Simulation summary

PdNi₂P (Cmcm, orthorhombic), (001)-oriented surface, 6.5 Å thick layer
functional: r2SCAN meta-GGA
E_surf: 2.02 J m-2

Ca₄Pt₃ (R3̄m, rhombohedral), (101̄1)-oriented surface, 8.3 Å thick layer
functional: MS-B86bl
E_surf: 0.80 J m-2

ScZrTiAl (P4/nmm, tetragonal), (100)-oriented surface, 4.2 Å thick layer
functional: MS1
remark: doubtful: it includes the strain energy of another functional's geometry
E_surf: 1.48 J m-2

CaIrGa4 (Pmma), (001) surface, 20.7 Å film
functional: HSE06 hybrid DFT
remark: doubtful: it includes the strain energy of another functional's geometry
E_surf: 1.09 J m-2

IrNi₂Sb₆ (P3̄1m, trigonal), (112̄0)-oriented surface, 9.9 Å thick layer
functional: DFT (PBEsol)
E_surf: 1.19 J m-2

OI-hafnium oxide, (010)-oriented surface, 5.0 Å thick layer
functional: r2SCAN meta-GGA
E_surf: 1.89 J m-2

Hf₂TiN₂ (C2/m, monoclinic), (001)-oriented surface, 11.3 Å thick layer
functional: HSE06 hybrid DFT
remark: doubtful: it includes the strain energy of another functional's geometry
E_surf: 2.47 J m-2

Co₃NiCu₃ (Imm2, orthorhombic), (010)-oriented surface, 5.2 Å thick layer
functional: PET-OMat-S (machine-learned potential)
E_surf: 2.13 J m-2

ScPt₄Al₃ (R3̄m, rhombohedral), (112̄0)-oriented surface, 4.3 Å thick layer
functional: MACE-MPA-0 (machine-learned potential)
E_surf: 1.26 J m-2

Fe₄Ni₅ (I4/mmm, tetragonal), (100)-oriented surface, 7.5 Å thick layer
functional: r2SCAN meta-GGA
E_surf: 2.58 J m-2

RbSrCl2Br (P4/mbm), (100) surface, 3.8 Å film
functional: sX-LDA
remark: doubtful: it includes the strain energy of another functional's geometry
E_surf: 0.31 J m-2

NaAsS2 (C2/c), (001) surface, 8.2 Å film
functional: vdW-DF2
remark: doubtful: it includes the strain energy of another functional's geometry
E_surf: 0.20 J m-2

CuSn4 (P4/nbm), (101) surface, 4.3 Å film
functional: DFT-LDA
E_surf: 0.66 J m-2

Ca2RhGeSn (C2/m), (010) surface, 8.8 Å film
functional: r2SCAN meta-GGA
E_surf: 1.06 J m-2

Zr₂GaC (R3m, rhombohedral), (112̄0)-oriented surface, 9.9 Å thick layer
functional: HISS
remark: doubtful: it includes the strain energy of another functional's geometry
E_surf: 2.10 J m-2

SnTe₃ (P4/mmm, tetragonal), (110)-oriented surface, 15.7 Å thick layer
functional: MS-PBEl
remark: doubtful: it includes the strain energy of another functional's geometry
E_surf: 0.13 J m-2

CoCr2Te4 (C2/m), (001) surface, 11.6 Å film
functional: DFT (PBEsol)
E_surf: 1.01 J m-2

Bi₂InS₄Cl (C2/m, monoclinic), (010)-oriented surface, 7.8 Å thick layer
functional: r²SCAN+rVV10
remark: doubtful: it includes the strain energy of another functional's geometry
E_surf: 0.48 J m-2

Ag₄Cu (P4/mmm, tetragonal), (110)-oriented surface, 8.0 Å thick layer
functional: EAM (force field)
E_surf: 0.97 J m-2

ScNb2B4 (Immm), (010) surface, 6.7 Å film
functional: HSE06 hybrid DFT
remark: doubtful: it includes the strain energy of another functional's geometry
E_surf: 4.08 J m-2

Sc2PdCu2 (I4/mmm), (100) surface, 9.9 Å film
functional: PET-OMat-S (machine-learned potential)
E_surf: 1.60 J m-2

Y₂Pd₂In (P4/mbm, tetragonal), (100)-oriented surface, 3.8 Å thick layer
functional: r²SCAN+SOC
E_surf: 1.37 J m-2

B19 MoRh (Pmma), (001) surface, 9.6 Å film
functional: optB88-vdW
remark: doubtful: it includes the strain energy of another functional's geometry
E_surf: 2.42 J m-2

Y₂CuAl₃ (P6₃/mmc, hexagonal), (101̄0)-oriented surface, 4.8 Å thick layer
functional: r2SCAN meta-GGA
E_surf: 1.25 J m-2

MgZrPdCu (F4̄3m, cubic), (110)-oriented surface, 11.3 Å thick layer
functional: mBEEF
remark: doubtful: it includes the strain energy of another functional's geometry
E_surf: 1.40 J m-2

Y₃CuO (Cmcm, orthorhombic), (100)-oriented surface, 3.6 Å thick layer
functional: r²SCAN+D3(BJ)-ATM
remark: doubtful: it includes the strain energy of another functional's geometry
E_surf: 1.11 J m-2

LaBi3 (I4/mmm), (100) surface, 11.8 Å film
functional: SevenNet-l3i5 (machine-learned potential)
E_surf: 0.52 J m-2

Hf2ZrIrAu2Al3 (Amm2), (010) surface, 17.5 Å film
functional: r2SCAN meta-GGA
E_surf: 1.99 J m-2

V₄N₂PAs (P6̄m2, hexagonal), (112̄0)-oriented surface, 7.5 Å thick layer
functional: vdW-DF3-opt1
remark: doubtful: it includes the strain energy of another functional's geometry
E_surf: 2.01 J m-2

Co₈Pt₃ (C2/m, monoclinic), (100)-oriented surface, 11.7 Å thick layer
functional: MEAM (force field)
E_surf: 2.25 J m-2

MgSi₂O₅ (Cmcm, orthorhombic), (001)-oriented surface, 14.4 Å thick layer
functional: DFT (PBEsol)
E_surf: 1.03 J m-2

Nb₂Te (C2/m, monoclinic), (001)-oriented surface, 9.5 Å thick layer
functional: DFT (PBEsol)
E_surf: 0.54 J m-2